Simulation summary

compound	symmetry	theory	result
sodium hexabromoplatinate(IV)	#148	r2SCAN+rVV10	bulk elastic modulus 17 GPa
LiSbTe3O12	#3	r2SCAN shifted to the HSE06 gap	direct absorption edge (α = 1 μm⁻¹) 4.05 eV; calculated onset energy in excess of the band gap Eg 0.58 eV; direct absorption edge (α = 10 μm⁻¹) 4.83 eV; α_direct at λ = 589 nm 0.00 per μm; η_max of an ideal 0.5 μm thick solar cell (direct transitions only) 0.0 %